monoclinic C₆H₁₈I₂N₂ (P2₁/c, no. 14) by r2SCAN+rVV10 → ⟨V_Bader⟩(C) 8.3 Å3, ⟨V_Bader⟩(H) 5.8 Å3, ⟨V_Bader⟩(N) 13.1 Å3, ⟨V_Bader⟩(I) 55.8 Å3
tetragonal AgF₆FeNa (P4₂nm, no. 102) by r2SCAN+U → ⟨V_Bader⟩(Na) 8.0 Å3, ⟨V_Bader⟩(Ag) 15.6 Å3, ⟨V_Bader⟩(Fe) 7.2 Å3, ⟨V_Bader⟩(F) 14.8 Å3
monoclinic AlSe₃Y (Pm, no. 6) by r2SCAN+rVV10 → ⟨V_Bader⟩(Y) 15.2 Å3, ⟨V_Bader⟩(Al) 6.3 Å3, ⟨V_Bader⟩(Se) 38.9 Å3
hexagonal Al₃La₂Pt (P6₃/mmc, no. 194) by r²SCAN → ⟨V_Bader⟩(La) 22.8 Å3, ⟨V_Bader⟩(Pt) 33.1 Å3, ⟨V_Bader⟩(Al) 16.4 Å3
monoclinic AgGeSn₂Te₄ (P2/m, no. 10) by r2SCAN+rVV10 → ⟨V_Bader⟩(Ag) 20.7 Å3, ⟨V_Bader⟩(Sn) 24.1 Å3, ⟨V_Bader⟩(Ge) 20.1 Å3, ⟨V_Bader⟩(Te) 33.6 Å3
orthorhombic Ca₃Pd₂Zn₉ (Immm, no. 71) by r²SCAN → ⟨V_Bader⟩(Ca) 13.7 Å3, ⟨V_Bader⟩(Pd) 21.8 Å3, ⟨V_Bader⟩(Zn) 18.5 Å3
Cs2SrCaI6 (Fm-3m) by r2SCAN+rVV10 → ⟨V_Bader⟩(Cs) 47.0 Å3, ⟨V_Bader⟩(Sr) 19.3 Å3, ⟨V_Bader⟩(Ca) 14.0 Å3, ⟨V_Bader⟩(I) 58.2 Å3
tetragonal PtRu₂Ta (P4/mmm, no. 123) by r²SCAN → ⟨V_Bader⟩(Ta) 11.9 Å3, ⟨V_Bader⟩(Ru) 14.8 Å3, ⟨V_Bader⟩(Pt) 17.4 Å3
orthorhombic AuCu₂Si (Pmm2, no. 25) by r²SCAN → ⟨V_Bader⟩(Cu) 11.2 Å3, ⟨V_Bader⟩(Au) 18.3 Å3, ⟨V_Bader⟩(Si) 13.8 Å3
Y3ReO8 (P21/c) by r²SCAN → ⟨V_Bader⟩(Y) 12.1 Å3, ⟨V_Bader⟩(Re) 8.4 Å3, ⟨V_Bader⟩(O) 12.5 Å3
cubic BaMgO₆SrTe (F-43m, no. 216) by r²SCAN → ⟨V_Bader⟩(Ba) 20.5 Å3, ⟨V_Bader⟩(Sr) 16.5 Å3, ⟨V_Bader⟩(Mg) 4.6 Å3, ⟨V_Bader⟩(Te) 8.1 Å3, ⟨V_Bader⟩(O) 13.3 Å3
Hf3RhAu2Al3 (P-62m) by r²SCAN → ⟨V_Bader⟩(Hf) 14.3 Å3, ⟨V_Bader⟩(Rh) 31.0 Å3, ⟨V_Bader⟩(Au) 30.0 Å3, ⟨V_Bader⟩(Al) 8.4 Å3
tetragonal Ru₂TaZn (P4/mmm, no. 123) by r²SCAN → ⟨V_Bader⟩(Ta) 12.5 Å3, ⟨V_Bader⟩(Ru) 17.1 Å3, ⟨V_Bader⟩(Zn) 11.3 Å3
orthorhombic Au₃Cu₄Pd (Pmma, no. 51) by r²SCAN → ⟨V_Bader⟩(Pd) 15.8 Å3, ⟨V_Bader⟩(Cu) 10.9 Å3, ⟨V_Bader⟩(Au) 17.9 Å3
monoclinic Ag₂PdSr₄ (C2/m, no. 12) by r²SCAN → ⟨V_Bader⟩(Sr) 27.6 Å3, ⟨V_Bader⟩(Pd) 50.6 Å3, ⟨V_Bader⟩(Ag) 41.7 Å3
cubic B₄CuPd₁₂ (Im-3, no. 204) by r²SCAN → ⟨V_Bader⟩(Pd) 16.3 Å3, ⟨V_Bader⟩(Cu) 11.8 Å3, ⟨V_Bader⟩(B) 6.0 Å3
NaCeSe2 (R-3m) by r2SCAN+rVV10 → ⟨V_Bader⟩(Na) 9.8 Å3, ⟨V_Bader⟩(Ce) 21.2 Å3, ⟨V_Bader⟩(Se) 39.3 Å3
Sc4GeAsS2 (P2/m) by r²SCAN → ⟨V_Bader⟩(Sc) 11.0 Å3, ⟨V_Bader⟩(Ge) 29.1 Å3, ⟨V_Bader⟩(As) 29.0 Å3, ⟨V_Bader⟩(S) 26.2 Å3
triclinic C₂₂H₁₅ClN₂ (P-1, no. 2) by r2SCAN+rVV10 → ⟨V_Bader⟩(C) 10.5 Å3, ⟨V_Bader⟩(H) 6.4 Å3, ⟨V_Bader⟩(N) 16.6 Å3, ⟨V_Bader⟩(Cl) 30.0 Å3
rhombohedral RbS₂Yb (R-3m, no. 166) by r2SCAN+rVV10 → ⟨V_Bader⟩(Rb) 26.9 Å3, ⟨V_Bader⟩(Yb) 14.6 Å3, ⟨V_Bader⟩(S) 31.8 Å3
tetragonal CrFePt₁₄ (P4/mmm, no. 123) by r²SCAN → ⟨V_Bader⟩(Cr) 9.2 Å3, ⟨V_Bader⟩(Fe) 9.4 Å3, ⟨V_Bader⟩(Pt) 15.8 Å3
cubic Cs₂H₆InK (Fm-3m, no. 225) by r²SCAN → ⟨V_Bader⟩(Cs) 37.5 Å3, ⟨V_Bader⟩(K) 21.2 Å3, ⟨V_Bader⟩(In) 17.4 Å3, ⟨V_Bader⟩(H) 13.1 Å3
orthorhombic CuHfInSSe₂ (Cmcm, no. 63) by r²SCAN → ⟨V_Bader⟩(Cu) 12.8 Å3, ⟨V_Bader⟩(In) 26.2 Å3, ⟨V_Bader⟩(Hf) 12.9 Å3, ⟨V_Bader⟩(Se) 29.4 Å3, ⟨V_Bader⟩(S) 22.9 Å3
monoclinic In₂Mn₃O₁₄Sb₃ (C2/m, no. 12) by r2SCAN+U → ⟨V_Bader⟩(Mn) 9.8 Å3, ⟨V_Bader⟩(In) 12.5 Å3, ⟨V_Bader⟩(Sb) 8.7 Å3, ⟨V_Bader⟩(O) 12.7 Å3